DFT results

Ga1 In2 Zr1 [I4/mmm] | DFT-r2SCAN | formation enthalpy -0.41 eV atom⁻¹